Sr8RhAu2In in P2/m by r2SCAN => N(EF) 0.68 per eV per atom
LaPdIn in Pnma by r2SCAN => N(EF) 0.50 per eV per atom